(110) Pd₈Si₂S surface (No. 12), 3.8 Å thick | r²SCAN | surface energy: 1.4 J/m²